Simulation summary

ordered Cs<sub>0.5</sub>Rb<sub>2</sub>K<sub>0.5</sub>Sb [P-6m2, #187] was studied in r2SCAN+rVV10, where its conduction-band density-of-states effective mass equals 0.17 m0, its CB effective density of states at 300 K equals 1.8e+18 cm⁻³, its ΔE to next CB equals 2.04 eV, its hole eff. mass equals 2.7 m0, its valence-band density-of-states effective mass equals 5.6 m0 and its effective valence band density of states (300 K) equals 3.3e+20 cm⁻³.
ScCuBaSeS<sub>2</sub> [Cmcm] was studied in r²SCAN, where its conduction-band density-of-states effective mass equals 0.95 m0, its CB effective density of states at 300 K equals 2.3e+19 cm⁻³, its ΔE to next CB equals 0.26 eV, its hole eff. mass equals 0.75 m0, its valence-band density-of-states effective mass equals 0.94 m0 and its effective valence band density of states (300 K) equals 2.3e+19 cm⁻³.
RhScNd<sub>2</sub>O<sub>6</sub> [P2<sub>1</sub>/c] was studied in r²SCAN, where its conduction-band density-of-states effective mass equals 2.2 m0, its CB effective density of states at 300 K equals 8.3e+19 cm⁻³, its ΔE to next CB equals 0.00 eV, its hole eff. mass equals 3.9 m0, its valence-band density-of-states effective mass equals 7.0 m0 and its effective valence band density of states (300 K) equals 4.6e+20 cm⁻³.
Ag<sub>5</sub>Br<sub>4</sub>F [R3m] was studied in r2SCAN+rVV10, where its conduction-band density-of-states effective mass equals 0.29 m0, its CB effective density of states at 300 K equals 3.9e+18 cm⁻³, its ΔE to next CB equals 1.34 eV, its hole eff. mass equals 1.9 m0, its valence-band density-of-states effective mass equals 3.3 m0 and its effective valence band density of states (300 K) equals 1.5e+20 cm⁻³.
TaK<sub>2</sub>PN<sub>4</sub> [I-4] was studied in r²SCAN, where its conduction-band density-of-states effective mass equals 3.0 m0, its CB effective density of states at 300 K equals 1.3e+20 cm⁻³, its ΔE to next CB equals 0.50 eV, its hole eff. mass equals 1.1 m0, its valence-band density-of-states effective mass equals 2.1 m0 and its effective valence band density of states (300 K) equals 7.5e+19 cm⁻³.
KNbB2O6 [Pmn21] was studied in r²SCAN, where its conduction-band density-of-states effective mass equals 1.7 m0, its CB effective density of states at 300 K equals 5.7e+19 cm⁻³, its ΔE to next CB equals 0.16 eV, its hole eff. mass equals 2.3 m0, its valence-band density-of-states effective mass equals 5.8 m0 and its effective valence band density of states (300 K) equals 3.5e+20 cm⁻³.
Within r2SCAN+U, FrBa2Cr2F11 [I4/mmm] is found to have a conduction-band density-of-states effective mass of 4.4 m0, a CB effective density of states at 300 K of 2.3e+20 cm⁻³, an energy separation to the next conduction band of the same spin of 0.22 eV, a valence-band density-of-states effective mass of 33 m0, an effective valence band density of states (300 K) of 4.7e+21 cm⁻³ and a spacing between the uppermost valence band and the next one of like spin of 0.00 eV.
MoS<sub>3</sub>O<sub>9</sub> [Cc] was studied in r2SCAN+U, where its conduction-band density-of-states effective mass equals 5.2 m0, its CB effective density of states at 300 K equals 3e+20 cm⁻³, its energy separation to the next conduction band of the same spin equals 1.21 eV, its hole eff. mass equals 11 m0, its valence-band density-of-states effective mass equals 8.4 m0 and its effective valence band density of states (300 K) equals 6.2e+20 cm⁻³.